First-principles data

| compound | system | functional | remark | molecular adsorption energy (negative if bound) [eV] |
|---|---|---|---|---|
| non-crystalline SiO₂ with 4.1 surface OH groups per square nanometer | H2O adsorbed on a full inhibitor layer of acetic acid (bound by AcOH + OH* → C2H3O2* + H2O; 3.4 per nm²), supercell area of 1.45 nm² | HSE06-D3(BJ)//r²SCAN+rVV10 | r2SCAN+rVV10 missed its lab check on layers' densities and losses; one patch of a glass that a learned potential made; the slab has a lower form | -0.53 |
| amorphous Si₃N₄ surface with 4.3 NH₂ nm⁻² and 4.3 NH nm⁻² | acetic acid adsorbed, supercell area of 1.16 nm² | HSE06-D3(BJ)//r²SCAN+rVV10 | not checked against measurements; one patch of a glass that a learned potential made; the slab has a lower form | -1.05 |
| Ru(0001) (clean surface) | HfCl4 adsorbed on a full inhibitor layer of acetylacetone (enol) (bound by Hacac → C5H7O2* + ½ H2; 2.5 per nm²), less one molecule per cell,, supercell area of 1.57 nm² | rev-vdW-DF2//r²SCAN+rVV10 | not checked against measurements | -1.28 |
| bare W(110) | pentakis(dimethylamido)tantalum adsorbed on a full inhibitor layer of (dimethylamino)trimethylsilane (bound by SiMe3(NMe2) → SiC5H14N* + ½ H2; 2.0 per nm²), 1.48 nm² cell | r²SCAN+rVV10 | not checked against measurements | -0.63 |